Simulation summary

RPBE run on Cr atom at the [1-210]-axis symmetric tilt grain boundary on the (10-12) plane of hcp Ru, one impurity atom per 0.69 nm² (remark: the same calculation in r2SCAN missed its lab check) finished: segregation energy from a substitutional site in bulk Ru (negative if bound) (most stable site) = -0.45 eV